* Be2Li in Fd-3m, neutral Li vacancy, 48-atom cell, Be-rich: PET-MAD-S 1.6 (machine-learned potential) ΔE_f 2.09 eV
* In₄AsN₂Sb in No. 25: PET-MAD-S 1.6 (machine-learned potential) VRH shear modulus G 28.03 GPa, isotropic Young's modulus in the Voigt–Reuss–Hill (VRH) scheme 75.16 GPa, frequency of the highest optical mode at Γ in the computed cell 457.6 cm⁻¹
* Ge₃Si in No. 25, point defect Al(Ge) (site 3 of 3), -3% biaxial strain in the (100) plane (cubic {110}), 1 in 48 substituted: r2SCAN+D3(BJ) theoretical highest occupied to lowest unoccupied eigenvalue gap 0.000 eV
* antifluorite lithium sulfide (110) surface in No. 225, film 6.0 angstroms in thickness: BLYP (remark: doubtful: it includes the strain energy of another functional's geometry) specific surface energy 0.44 J/m2
* Cs2NiO2 in I4/mmm, neutral Cs vacancy, 25-atom cell: DFT (LDA) (remark: doubtful: the moment doesn't fit the electron count, so bands are partly filled on this k-mesh) total spin magnetic moment of the cell 9.889 μ_B, maximum spin magnetic moment on a single atom 1.084 μ_B
* Cd₂P₃Cl (001) surface in No. 15, film 15.1 angstroms in thickness: DFT-PBEsol WF 5.09 eV
* Pb₂HfTiO₆ in No. 99: DFT-PBEsol (remark: doubtful) lattice parameter c 8.249 angstrom
* LiPtF₆ in No. 148, point defect Sb(Pt), substitution level 1/4: DFT-PBE (remark: doubtful) density of states N(E) averaged over approximately E_F ± 0.4 eV 0.471 states/eV per atom
* CsCl-type RuGa: DFT-PBE density of states N(E) averaged over approximately E_F ± 0.4 eV 0.809 states/eV per atom
* GaAl₁₁ in No. 38, point defect Gaᵢ[0], 36-atom supercell, Ga-rich conditions: DFT (LDA) (remark: doubtful: it includes the strain energy of another functional's geometry) ΔE_f 1.74 eV
* orthorhombic NiGe in Pnma, (010) surface, 6.8 Å film: DFT (LDA) specific surface energy 1.85 J/m2
* half-Heusler NiMnSb (110) surface, film 4.2 angstroms in thickness: MACE-MPA-0 (machine-learned potential) specific surface energy 1.06 J/m2